1. Sr3Mn2MoO9 (space group P63/mmc): PBE+U net magnetic moment μ 0.53 μB/atom
2. CdMnS2 (space group C2/m), +2% biaxial strain in the (001) plane: PBE cell length a 6.656 angstrom, unit-cell parameter b 3.826 angstrom, lattice constant c 6.182 angstrom, density 4.883 g/cc, mean nearest-neighbour distance 2.659 angstrom, smallest first-neighbour distance of cadmium 2.768 angstrom
3. orthorhombic tungsten molybdenum silicide W2MoSi6 (space group Fmmm, No. 69), +1.6% [010] uniaxial strain, lateral dimensions fixed: PET-OMAD-S (machine-learned potential) E_strained − E_unstrained 5.185 meV per atom, σ (uniaxial, tension positive) 7.580 GPa
4. rhombohedral NaLiTaVO6 (space group R3, No. 146), (11-20)-plane biaxial strain: +1.2%: LDA reciprocal of the direction-averaged inverse hole effective mass 2.611 mₑ, E_strained − E_unstrained 2.003 meV per atom, average in-plane stress (σ_xx + σ_yy)/2 (tensile > 0) 2.880 GPa
5. NaCuH2O2 (space group C2): PBEsol (remark: without LO-TO splitting) highest optical phonon frequency at Γ 3433 cm^-1
6. cubic lanthanum bismuth aluminum oxide La2BiAlO6 (space group Fm-3m, No. 225): MACE-MPA-0 (machine-learned potential) (remark: without LO-TO splitting) highest optical phonon frequency at Γ 750 cm^-1
7. Hf3ZrS8 (space group Amm2): HSE06@PBE calculated smallest direct gap 1.764 eV
8. orthorhombic FeS2, (001)-plane biaxial strain: +2%: HSE06 calculated band-gap energy 2.03 eV
9. rhombohedral gallium aluminum oxide GaAlO3 (space group R3c, No. 161): LDA (remark: doubtful: it includes the strain energy of another functional's geometry) E_form -2.79 eV per atom
10. CdMnTe2 (space group Cm): MACE-MPA-0 (machine-learned potential) mean atomic volume 34.9 Å3/atom
11. orthorhombic barium strontium titanium oxide Ba2SrTi3O9 (space group Cmmm, No. 65), -1.5% [001] uniaxial strain: MACE-MPA-0+D3(BJ) (machine-learned potential) E_strained − E_unstrained 2.331 meV per atom, σ (uniaxial, tension positive) -4.044 GPa
12. trigonal Hg2SSe (space group P3m1, No. 156): PBEsol (remark: doubtful) E_form -0.22 eV per atom
13. α-BiFeO3: PBE cell length a 5.619 angstrom, lattice constant c 14.01 angstrom, density 8.134 g/cc, mean nearest-neighbour distance 2.026 angstrom; vs experiment: a = 5.588, c = 13.867 Å (trigonal), density = 8.38 g/cm³ (bulk)
14. orthorhombic niobium tungsten selenide NbW3Se8 (space group Pmm2, No. 25): PBE+D3(BJ) longest Se bond length in the first coordination shell 2.583 angstrom
15. tetragonal tin germanide SnGe3 (space group P-4m2, No. 115), (110)-plane biaxial strain: +2%: GFN1-xTB (tight binding) mean atomic volume 26.5 Å3/atom
16. tetragonal lanthanum iron platinum germanide LaFePtGe2 (space group I-4m2, No. 119), (001)-plane biaxial strain: -3%: PBE strain perpendicular to the (001) plane 3.745 %
17. rhombohedral lithium silver chloride LiAgCl2 (space group R3m, No. 160): PBEsol bulk modulus 28 GPa
18. orthorhombic titanium tin oxide TiSnO4 (space group Pnc2, No. 30), -1.6% [010] uniaxial strain: PBE cell length a 5.130 angstrom, unit-cell parameter b 4.625 angstrom, lattice constant c 5.793 angstrom, density 5.570 g/cc, mean nearest-neighbour distance 1.926 angstrom, smallest first-neighbour distance of oxygen 1.852 angstrom
19. monoclinic thallium copper oxide TlCu7O4 (space group C2/m, No. 12): MACE-MPA-0 (machine-learned potential) bulk modulus 72 GPa
20. orthorhombic Ga2SiO5 (space group Pnma, No. 62): PBE+D4 mean atomic volume 11.5 Å3/atom
21. hexagonal intermetallic GdHgPb (space group P63/mmc, No. 194): PET-OMat-S (machine-learned potential) mean atomic volume 27.4 Å3/atom
22. trigonal AuSbCl2I2 (space group P3m1, No. 156), pressurized to 3 GPa: RPBE+D3 density of states within about 0.2 eV of the Fermi energy 0.434 states/eV per atom
23. tetragonal rubidium copper gallium nitride RbCuGaN2 (space group P-4m2, No. 115): PET-OMat-S (machine-learned potential) (remark: without LO-TO splitting) highest optical phonon frequency at Γ 450 cm^-1
24. Sb2SeTe2, two-dimensional structure: PET-MAD-S 1.6 (machine-learned potential) (remark: without LO-TO splitting) highest optical phonon frequency at Γ 190 cm^-1